First-principles data

CaZn3O4 (space group R3m) by mBJ → CBM effective mass 0.41 mₑ
SnCoGe (space group No. 216) by AM05 → elastic stiffness constant C44 31.04 GPa, Poisson's ratio ν_H in the Hill approximation 0.360, longitudinal wave velocity of the polycrystalline aggregate 4.571 km/s, v_t (polycrystal) 2.136 km/s, Debye temperature from elastic constants 279.6 K
Al7P4As3 (space group R3) by GGA-PBEsol → v_t (polycrystal) 3.801 km/s, Debye temperature from elastic constants 453.6 K
Cu₂CdSnTe₄ (space group No. 121), +1.6% uniaxial strain along [001] by GGA-PBEsol → wavenumber of the lowest-lying optical phonon at the Brillouin zone centre (negative if imaginary) 42.63 1/cm